Computed values

Compound & System & Theory & Remark & Core-level Hf 4f7/2 binding energy (from the vacuum level of the adsorbate-free surface, calibrated to one measured line) [eV] \\
\hline
amorphous HfO2 with 6.7 F per nm² & surface Hf atom (bonded to 5 O and F, and to O of the adsorbate; 3.3 Å below the adsorbate-free surface's top heavy atom) beside intact adsorbed acetylacetone (enol), coverage 0.84 per nm² & r2SCAN ΔSCF on r2SCAN+rVV10 geometries & its lab check passed, but had no case like this; one small patch, and a learned potential made the glass; the surface is metastable, as it has a lower form; its calibration, in a metal, may not carry over; less sure for a transition metal in a compound & 22.57 \\